DFT results

According to PBEsol + SOC + Landauer transport, the bcc W(110) / FeB-type TiSi(010) junction (layers listed bottom to top, 9:2 commensurate supercell, up to 2.5% strain, close-packed directions misaligned by 4° between successive crystals) (remark: the same calculation in r2SCAN missed its lab check on sharp joins of pure metals; an idealized interface) has a specific resistance of 5.46 fΩ m², a mean electron reflection probability (incident from the lower W) of 83.3 %, a mean electron reflection probability (incident from the upper TiSi) of 52.5 % and a Landauer conductance per area of 0.1243 ×10¹⁵ S/m². At the r2SCAN + Landauer transport level, the bcc W(110) / 7 H atoms per nm² / bcc W(110) junction (listed from the bottom up, close-packed rows parallel) (remark: this method missed its lab check on sharp joins of pure metals; an idealized interface) shows a specific resistance of 0.491 fΩ m², a mean electron reflection probability of 28.2 % and a Landauer conductance per area of 0.5746 ×10¹⁵ S/m². At the r2SCAN + Landauer transport level, the Σ67 (337)[1-10] symmetric tilt grain boundary in rock-salt TaC (remark: this method missed its lab check on pure metals' clean boundaries; may not be converged) shows a specific resistance of 1.83 fΩ m², a mean electron reflection probability of 66.6 % and a Landauer conductance per area of 0.3650 ×10¹⁵ S/m². At the r2SCAN + Landauer transport level, the asymmetric 61.9° grain boundary (1 -5 5)/(-7 -1 1) (Σ17) in bcc Mo (remark: this method missed its lab check; a form of nearly equal energy has another resistance) shows a specific resistance of 0.952 fΩ m², a mean electron reflection probability (incident from the (1 -5 5) grain) of 52.1 %, a mean electron reflection probability (incident from the (-7 -1 1) grain) of 54.7 % and a Landauer conductance per area of 0.5606 ×10¹⁵ S/m². According to LAK + Landauer transport, the Σ57 (227)[1-10] symmetric tilt grain boundary in fcc Ir (remark: the same calculation in r2SCAN missed its lab check; may include another fault beside the boundary) has a specific resistance of 0.449 fΩ m², a mean electron reflection probability of 47.5 % and a Landauer conductance per area of 1.059 ×10¹⁵ S/m². According to PBEsol + Landauer transport, the Σ25 (430)[001] symmetric tilt grain boundary in fluorite CoSi2 (remark: the same calculation in r2SCAN missed its lab check on pure metals' clean boundaries; a lower structure may exist; may depend on the cell's size; its magnetic state is unsure) has a specific resistance of 1.40 fΩ m², a mean electron reflection probability of 53.0 % and a Landauer conductance per area of 0.3785 ×10¹⁵ S/m². At the PBEsol + Landauer transport level, the asymmetric 47° (-3 7 -6)/(-3 1 -6) interface in a bicrystal of C11b WSi2 (remark: the same calculation in r2SCAN missed its lab check on pure metals' clean boundaries; a lower structure may exist; sensitive to the cell, as the crystal has few channels) shows a specific resistance of 21.6 fΩ m², a mean electron reflection probability (incident from the (-3 7 -6) grain) of 76.3 %, a mean electron reflection probability (incident from the (-3 1 -6) grain) of 78.3 % and a Landauer conductance per area of 0.03578 ×10¹⁵ S/m². According to LAK + Landauer transport, the hcp Ru(0001) / Ca-terminated CrB-type CaSi(010) junction (bottom → top, 6:2 surface cells, ε_max = 2%, close-packed rows ∥) (remark: the same calculation in r2SCAN missed its lab check on sharp joins of pure metals; an idealized interface; may not be converged; sensitive to the cell, as the crystal has few channels; a lower structure may exist) has a specific resistance of 15.7 fΩ m², a mean electron reflection probability (incident from the lower Ru) of 97.2 %, a mean electron reflection probability (incident from the upper CaSi) of 55.5 % and a Landauer conductance per area of 0.04867 ×10¹⁵ S/m². At the PBEsol + Landauer transport level, the (110) TB in NiSi (MnP structure) (remark: the same calculation in r2SCAN missed its lab check on pure metals' clean boundaries) shows a specific resistance of 1.15 fΩ m², a mean electron reflection probability of 41.4 % and a Landauer conductance per area of 0.3612 ×10¹⁵ S/m². At the PBEsol + Landauer transport level, the Σ17 (334)/[1-10] symmetrical tilt grain boundary in fcc gold (remark: the same calculation in r2SCAN missed its lab check; a lower structure may exist; may depend on the cell's size; the boundary changed form in its last relaxation) shows a specific resistance of 0.200 fΩ m², a mean electron reflection probability of 14.5 % and a Landauer conductance per area of 0.7221 ×10¹⁵ S/m². According to r2SCAN + Landauer transport, the (21-33) twin boundary in hcp Hf (remark: this method missed its lab check) has a specific resistance of 2.24 fΩ m², a mean electron reflection probability of 54.1 % and a Landauer conductance per area of 0.2419 ×10¹⁵ S/m². At the LAK + Landauer transport level, the junction of (001)-oriented rock-salt TaC with (111)-oriented face-centered cubic rhodium (layers listed bottom to top, 3:5 commensurate supercell, up to 2.2% strain, close-packed directions misaligned by 14° between successive crystals) (remark: the same calculation in r2SCAN missed its lab check on sharp joins of pure metals; an idealized interface) shows a specific resistance of 1.35 fΩ m², a mean electron reflection probability (incident from the lower TaC) of 49.7 %, a mean electron reflection probability (incident from the upper Rh) of 78.9 % and a Landauer conductance per area of 0.4779 ×10¹⁵ S/m². According to r2SCAN + Landauer transport, the bcc tungsten (110) junction with an approximately 10 Å thick melt-quenched W5Si3 film at the interface (energetically most favorable of 3 small supercell samples, bottom-to-top layer order, in-plane alignment with close-packed rows parallel) (remark: this method missed its lab check on sharp joins of pure metals; a learned potential made the glass; the film has at least partly crystallized) has a specific resistance of 3.34 fΩ m², a mean electron reflection probability of 72.8 % and a Landauer conductance per area of 0.2178 ×10¹⁵ S/m². According to PBEsol + SOC + Landauer transport, the CsCl-type NiAl(110) / C11b WSi2(110) junction (listed from the bottom up, matched at 8:5 surface cells, strained by up to 1.6%, each crystal's close-packed rows turned from the last one's by 24°) (remark: the same calculation in r2SCAN missed its lab check on sharp joins of pure metals; an idealized interface; sensitive to the cell, as the crystal has few channels) has a specific resistance of 10.2 fΩ m², a mean electron reflection probability (incident from the lower NiAl) of 93.4 %, a mean electron reflection probability (incident from the upper WSi2) of 48.3 % and a Landauer conductance per area of 0.06930 ×10¹⁵ S/m². At the PBEsol + SOC + Landauer transport level, the Σ19 (532)[-111] symmetric tilt grain boundary in CsCl-type IrAl (remark: the same calculation in r2SCAN missed its lab check on pure metals' clean boundaries; may not be converged) shows a specific resistance of 7.11 fΩ m², a mean electron reflection probability of 68.6 % and a Landauer conductance per area of 0.09649 ×10¹⁵ S/m². According to LAK + Landauer transport, the Σ25 (534)[11-2] symmetric tilt grain boundary in fcc Rh (remark: the same calculation in r2SCAN missed its lab check) has a specific resistance of 0.376 fΩ m², a mean electron reflection probability of 46.0 % and a Landauer conductance per area of 1.222 ×10¹⁵ S/m². At the LAK + Landauer transport level, the Li-rich antiphase boundary on (1 0 0) with displacement vector 1/2[1 -1 0] in L12 Al3Li (remark: the same calculation in r2SCAN missed its lab check on pure metals' clean boundaries) shows a specific resistance of 0.476 fΩ m², a mean electron reflection probability of 29.9 % and a Landauer conductance per area of 0.6289 ×10¹⁵ S/m². At the r2SCAN + Landauer transport level, fcc-Rh(111)/rs-TaN(111)/fcc-Rh(111) with an Ta-terminated, 11-atomic-layer TaN film (lowest layer named first, shared in-plane supercell holding 4:3:4 surface cells, peak strain 0.1%, angle between close-packed rows across the lower interface 30°, across the upper 30°, metal on the two sides in twinned orientations) (remark: this method missed its lab check on sharp joins of pure metals; an idealized interface; it has moments that may be an artifact; a lower structure may exist) shows a specific resistance of 1.78 fΩ m², a mean electron reflection probability of 79.8 % and a Landauer conductance per area of 0.4474 ×10¹⁵ S/m². According to PBEsol + SOC + Landauer transport, the bcc Mo(110) / bcc W(110) junction (the lowest in energy of 3 small samples, listed from the bottom up, strained by up to 0.3%, close-packed rows parallel, with about 25% of the atoms exchanged at random between the two interfacial planes) (remark: the same calculation in r2SCAN missed its lab check on sharp joins of pure metals; the mixing is imposed, and needn't be stable) has a specific resistance of 0.338 fΩ m², a mean electron reflection probability (incident from the lower Mo) of 40.1 %, a mean electron reflection probability (incident from the upper W) of 7.11 % and a Landauer conductance per area of 0.6984 ×10¹⁵ S/m². At the LAK + Landauer transport level, the Σ9 (114)[1-10] symmetric tilt grain boundary in bcc Ta (remark: the same calculation in r2SCAN missed its lab check; may include another fault beside the boundary; may depend on the cell's size) shows a specific resistance of 1.37 fΩ m², a mean electron reflection probability of 69.5 % and a Landauer conductance per area of 0.5090 ×10¹⁵ S/m². According to LAK + Landauer transport, the Ru(0001)/Si/Ru(0001) sandwich (hcp Ru, 12.3 Si atoms per nm²) (bottom-up layer sequence, 0° between close-packed rows) (remark: the same calculation in r2SCAN missed its lab check on sharp joins of pure metals; an idealized interface; a lower structure may exist) has a specific resistance of 1.28 fΩ m², a mean electron reflection probability of 68.7 % and a Landauer conductance per area of 0.5346 ×10¹⁵ S/m². According to r2SCAN + Landauer transport, the junction of (001)-oriented rock-salt ZrN with (111)-oriented face-centered cubic iridium (layers listed bottom to top, 3:5 commensurate supercell, up to 1.3% strain, close-packed directions misaligned by 14° between successive crystals) (remark: this method missed its lab check on sharp joins of pure metals; an idealized interface) has a specific resistance of 9.70 fΩ m², a mean electron reflection probability (incident from the lower ZrN) of 90.9 %, a mean electron reflection probability (incident from the upper Ir) of 95.0 % and a Landauer conductance per area of 0.09583 ×10¹⁵ S/m². According to r2SCAN + Landauer transport, the Σ83 (119)[1-10] symmetric tilt grain boundary in fcc Al (remark: this method missed its lab check) has a specific resistance of 0.301 fΩ m², a mean electron reflection probability of 30.6 % and a Landauer conductance per area of 1.016 ×10¹⁵ S/m². According to PBEsol + Landauer transport, the Σ7 (321)[-111] symmetric tilt grain boundary in CsCl-type RuAl (remark: the same calculation in r2SCAN missed its lab check on pure metals' clean boundaries) has a specific resistance of 1.07 fΩ m², a mean electron reflection probability of 59.4 % and a Landauer conductance per area of 0.5563 ×10¹⁵ S/m². According to LAK + Landauer transport, the fcc Ir(111) / 1 atomic plane of hcp Ru(0001) / fcc Ir(111) junction (listed from the bottom up, strained by up to 0.4%, close-packed rows parallel, the two leads twinned) (remark: the same calculation in r2SCAN missed its lab check on sharp joins of pure metals; an idealized interface) has a specific resistance of 0.211 fΩ m², a mean electron reflection probability of 28.3 % and a Landauer conductance per area of 1.341 ×10¹⁵ S/m². According to LAK + Landauer transport, the asymmetric 48.9° grain boundary (1 -4 0)/(-10 -2 7) (Σ51) in bcc Nb (remark: the same calculation in r2SCAN missed its lab check; may depend on the cell's size; a form of nearly equal energy has another resistance) has a specific resistance of 0.771 fΩ m², a mean electron reflection probability (incident from the (1 -4 0) grain) of 59.6 %, a mean electron reflection probability (incident from the (-10 -2 7) grain) of 58.6 % and a Landauer conductance per area of 0.7669 ×10¹⁵ S/m². At the r2SCAN + Landauer transport level, the asymmetric 43.2° grain boundary (5 -8 4)/(-10 -2 1) (Σ35) in CsCl-type NiAl (remark: this method missed its lab check on pure metals' clean boundaries; may depend on the cell's size; a form of nearly equal energy has another resistance; may not be converged) shows a specific resistance of 0.691 fΩ m², a mean electron reflection probability (incident from the (5 -8 4) grain) of 43.3 %, a mean electron reflection probability (incident from the (-10 -2 1) grain) of 39.4 % and a Landauer conductance per area of 0.5979 ×10¹⁵ S/m². At the LDA + Landauer transport level, the junction of (110)-oriented bcc V with (111)-oriented fcc Rh (bottom → top, ε_max = 2.5%, close-packed rows ∥) (remark: the same calculation in r2SCAN missed its lab check; an idealized interface; its magnetic state is unsure) shows a specific resistance of 0.642 fΩ m², a mean electron reflection probability (incident from the lower V) of 57.7 %, a mean electron reflection probability (incident from the upper Rh) of 58.8 % and a Landauer conductance per area of 0.9074 ×10¹⁵ S/m². According to r2SCAN + Landauer transport, the fcc Rh(111) / ~15 Å melt-quenched TiN / fcc Rh(111) junction (lowest-energy configuration among 3 small samples, ordered bottom → top, parallel close-packed directions, leads aligned to each other) (remark: this method missed its lab check on sharp joins of pure metals; a learned potential made the glass; the film is partly ordered; it has moments that may be an artifact) has a specific resistance of 6.47 fΩ m², a mean electron reflection probability of 93.5 % and a Landauer conductance per area of 0.1444 ×10¹⁵ S/m². According to PBEsol + Landauer transport, the Σ75 (7-51)[11-2] symmetric tilt grain boundary in rock-salt TiC (remark: the same calculation in r2SCAN missed its lab check on pure metals' clean boundaries) has a specific resistance of 6.13 fΩ m², a mean electron reflection probability of 66.2 % and a Landauer conductance per area of 0.1081 ×10¹⁵ S/m². At the PBEsol + SOC + Landauer transport level, fcc Cu(111) capped by fcc Ir(111) (layers listed bottom to top, 13:12 commensurate supercell, up to 1.7% strain, close-packed directions misaligned by 16° between successive crystals) (remark: the same calculation in r2SCAN missed its lab check; an idealized interface) shows a specific resistance of 0.496 fΩ m², a mean electron reflection probability (incident from the lower Cu) of 25.7 %, a mean electron reflection probability (incident from the upper Ir) of 56.0 % and a Landauer conductance per area of 0.8240 ×10¹⁵ S/m². According to PBEsol + Landauer transport, the Ta-terminated rock-salt TaN(111) / L12 Al3Sc(111) junction (layers listed bottom to top, 13:4 commensurate supercell, up to 1.6% strain, close-packed directions misaligned by 14° between successive crystals) (remark: the same calculation in r2SCAN missed its lab check on sharp joins of pure metals; an idealized interface) has a specific resistance of 2.00 fΩ m², a mean electron reflection probability (incident from the lower TaN) of 81.3 %, a mean electron reflection probability (incident from the upper Al3Sc) of 42.7 % and a Landauer conductance per area of 0.3094 ×10¹⁵ S/m².